Simulation summary

Calculations on the (10-10) surface of NdAuSb (space group P6_3/mmc) (0.5 Nd (out of 2 Nd) termination above Au (out of AuSb), Sb (out of AuSb), 1.5 Nd (out of 2 Nd) and AuSb) with r2SCAN yield a surface energy per unit area of 1.12 J m-2. With r2SCAN, we obtain for the (10-11) surface of Cu2InGaO4 (space group P-3m1) (a half layer of In termination above O) a surface energy per unit area of 1.02 J m-2. Calculations on the (10-10) surface of MnCo3Al2 (space group P-3m1) (MnCo2Al termination above Co2Al2) with r2SCAN yield a surface energy per unit area of 2.66 J m-2. With r2SCAN, we obtain for the (100) surface of ScFe2Si2 (space group Pbcm) (Si termination above Fe) a surface energy per unit area of 2.28 J m-2. Calculations on the (100) surface of Pd5SnP (space group P4/mmm) (a half layer of Pd2Sn termination above Pd3P) with r2SCAN yield a surface energy per unit area of 1.29 J m-2. Calculations on the (001) surface of Cd2GeAs4 (space group Pnma) (2 As termination above 2 Cd) with r2SCAN yield a surface energy per unit area of 0.35 J m-2. With r2SCAN, we obtain for the (001) surface of Mn2Fe (space group C2/c) (Mn2Fe termination above Mn2Fe) a surface energy per unit area of 1.99 J m-2. With r2SCAN, we obtain for the (410) surface of Pt2Ge3 (space group Pnma) (ending in Ge over Pt) a surface energy per unit area of 1.08 J m-2. Calculations on the (201) surface of SnNb5Se8 (space group C2/m) (a half layer of Sn termination above Se) with r2SCAN yield a surface energy per unit area of 0.67 J m-2. Calculations on the (100) surface of Rb2Cu(H2P2O7)2·2H2O (space group P-1) (ending in H (out of HO) over O (out of HO) and Rb) with r2SCAN yield a surface energy per unit area of 0.22 J m-2. With r2SCAN+rVV10, we obtain for the (0001) surface of 1T-TiS2 (S termination above Ti) a surface energy per unit area of 0.18 J m-2. With r2SCAN, we obtain for the (11-1) surface of monoclinic HfMo2O8 (space group C2/c) (2 O termination above O) a surface energy per unit area of 0.64 J m-2. Calculations on the (001) surface of Sr2Ti2O5 (space group P4/mmm) (ending in half a plane of Sr over 2 O) with r2SCAN yield a surface energy per unit area of 1.12 J m-2. With r2SCAN, we obtain for the (10-1) surface of LiSr2ReN4 (space group P2_1/m) (Li termination above Sr) a surface energy per unit area of 0.53 J m-2. Calculations on the (001) surface of PrCo2In (space group Pmma) (In termination above Pr) with r2SCAN yield a surface energy per unit area of 0.68 J m-2. With r2SCAN+rVV10, we obtain for the (010) surface of Ba7TeSe5 (space group Cmcm) (Te termination above 2 Se and 2 Ba) a surface energy per unit area of 0.84 J m-2. Calculations on the (001) surface of Gd2Zn(SO4)2(TeO3)2 (space group P-1) (Gd termination above O) with r2SCAN yield a surface energy per unit area of 0.76 J m-2. With r2SCAN, we obtain for the (001) surface of NbRhSi (space group Pnma) (Rh termination above Si) a surface energy per unit area of 2.77 J m-2. With r2SCAN+rVV10, we obtain for the (20-1) surface of SnTe2S6 (space group C2/m) (2 S termination above S) a surface energy per unit area of 0.15 J m-2. With r2SCAN, we obtain for the (100) surface of Rh2ZnGe (space group Fm-3m) (a half layer of ZnGe termination above 2 Rh) a surface energy per unit area of 1.55 J m-2. Calculations on the (0001) surface of YMn6Ge6 (space group P6/mmm) (a half layer of Ge termination above Ge) with r2SCAN yield a surface energy per unit area of 1.69 J m-2. Calculations on the (10-11) surface of BiRu2O6 (space group P-31m) (O termination above O and Ru) with r2SCAN yield a surface energy per unit area of 0.85 J m-2. Calculations on the (210) surface of V (space group Pmma) (V termination above V) with r2SCAN yield a surface energy per unit area of 2.57 J m-2. Measurements on V (bcc, Im-3m) find a mean surface energy of 2.5 J/m². With r2SCAN, we obtain for the (100) surface of YB2C (space group Pbam) (C termination above B) a surface energy per unit area of 2.14 J m-2.